* gaseous V(iPr)Cl3, name: trichloro(isopropyl)vanadium: G0W0@ωB97X-D3(BJ)//ωB97X-D3(BJ) (remark: not checked against measurements) vertical ionization energy from occupied level 13 (counted from the HOMO, degenerate levels as one) 13.5 eV, vertical ionization energy from occupied level 14 (counted from the HOMO, degenerate levels as one) 13.5 eV, vertical ionization energy from occupied level 15 (counted from the HOMO, degenerate levels as one) 14.4 eV, vertical ionization energy from occupied level 16 (counted from the HOMO, degenerate levels as one) 14.8 eV, vertical ionization energy from occupied level 17 (counted from the HOMO, degenerate levels as one) 14.9 eV, vertical ionization energy from occupied level 18 (counted from the HOMO, degenerate levels as one) 15.7 eV
* rutile TiO2 [P42/mnm], Ni on Ti's site, charge -2, spin 1, about D2h symmetry, nucleus: O with 2 Ti at 1.86 to 1.87 Å and 1 Ni at 2.05 Å, 2.05 Å from the atom with the most spin, mean of 4 alike: r²SCAN on HSE06 geometries (remark: in a test radical the isotropic part was over 25% off the all-electron value) ¹⁷O A_iso -20.1 MHz, A_dip(¹⁷O) (A∥ = A_iso + 2A_dip) -4.25 MHz
* Pb adatom on freestanding O-doped divacancy graphene with 4 O atoms substituted at the vacancy edge: rev-vdW-DF2 on r²SCAN+rVV10 geometries (remark: not checked against measurements; the highest hop lies on one face, not in the crossing) out-of-plane migration barrier through the layer from the landing site 1.78 eV
* free-standing HfO₂ slab (parent phase: monoclinic P21/c, orientation: (1̄11), cation layers: 6), 2 H₂O adsorbed on each face and 2 Al for Hf with 1 V_O, all per 44 Å² cell, dopants in the first cation plane at a face: r²SCAN+rVV10 (remark: not checked against measurements; includes a lasting rearrangement of the host; sensitive to the arrangement of H; the k-mesh can miss a band edge) E_vac − E_VBM at the surface closest to the dopants 5.71 eV, IP (far surface) 6.53 eV, E_vac − E_CBM at the surface near the dopants 1.09 eV, EA (far face) 1.91 eV, computed energy band gap (counting any surface states) 4.62 eV
* interfacial Ti in the Ru(0001)/two-layer graphene coincidence supercell, solute substituted into the most open Ru site, one per 0.82 nm², 13:16 surface cells matched, rotation angle 13.9°, graphene strains -1% and -1%: r²SCAN+rVV10 (remark: not checked against measurements; an idealized interface, with no sites tried inside the graphene) segregation energy relative to a substitutional site in bulk Ru (negative = favorable segregation) -0.96 eV
* reaction H2* → 2 H* on Al/Cu-terminated θ-CuAl2(101): rev-vdW-DF2 (remark: this method missed its lab check; only an estimate, as no saddle converged) activation barrier relative to the adsorbed reactant 0.68 eV, saddle-point energy with respect to the gaseous reactant 0.63 eV
* WOF₃_ad on the Si termination of tetragonal WSi₂(112) already bearing O adatoms at an areal density of 12.9 nm⁻², lateral cell area: 1.24 nm²: r²SCAN+rVV10//rev-vdW-DF2 (remark: the same calculation in rev-vdW-DF2 missed its lab check on clean surfaces; the surface itself rearranges; the layer rearranges into a higher form than its reference, and a lower one may exist; an adsorbed state may be short-lived; may include a further rebuilding of the surface) change in adsorption energy relative to the clean surface (positive = weaker binding) 0.79 eV
* Si [Fd-3m], Ta on Si's site at the Frank partial of interstitial type, Burgers vector 1/3⟨111⟩, line along ⟨110⟩, fault plane (111), core structure: 5/7 ring, with every atom fourfold, one defect per 15.4 Å of line: r2SCAN nearest-neighbour distance of Ta in the bulk, charge state 0 2.50 angstrom, Löwdin charge of Ta in the bulk, charge state 0 0.65 e, Hirshfeld μ(Ta), bulk site, charge state 0 0.65 Bohr magnetons, relaxation volume in the bulk, charge state 0 9.9 Å3
* arsenic dangling bond backed by two Ga atoms and one As atom, near an Al₂O₃/GaAs(001) (As-terminated) interface, 1.2 Å into the GaAs from interface 1, the upper As-terminated (001) face of GaAs against Al2O3, total charge 0, reaction: As• + HF → As-F + H: r²SCAN+rVV10 (remark: one path at one site in one model; the released atom ends up bonded, not free; an end point may not be fully relaxed; more than one step, with one saddle converged; the path dips below its start; not checked against measurements) forward reaction barrier 1.99 eV
* rock-salt MgO, Sc_Mg-F_O associate, charge +1, spin 1/2, about C2v symmetry, nucleus: Mg with 6 O at 2.10 to 2.13 Å, 2.97 Å from the atom with the most spin, mean of 2 alike: DD-PBE0 on HSE06 geometries (remark: the isotropic part lacks core polarization) ²⁵Mg isotropic hyperfine coupling constant 0.68 MHz, anisotropic ²⁵Mg hyperfine coupling constant b (A∥ = a + 2b) -0.20 MHz
* barium titanium oxide BaTiO₃ [P4mm, #99], (001) facet, tetragonal perovskite structure, 16.5 Å slab, with a stepped cut in a cell of 7.94 × 7.94 Å: r2SCAN (remark: in r2SCAN the structure is unstable, or nearly so, even before it's strained; may depend on the slab's thickness; may be a surface state) ionization potential, lower of its 2 distinct values 2.67 eV, larger of the 2 distinct ionization energies 3.78 eV
* Al DB with three N back bonds near the Si₃N₄/Al₀.₂₅Ga₀.₇₅N interfaces on the polar faces, 0.7 Å into the Al0.25Ga0.75N from interface 1, the metal face, (0001), of Al0.25Ga0.75N against Si3N4, total charge 0, reaction: Al-H + HF → Al-F + H2: r2SCAN (remark: one path at one site in one model; not checked against measurements) asymptotic reaction energy (separated reactants to separated products) -1.96 eV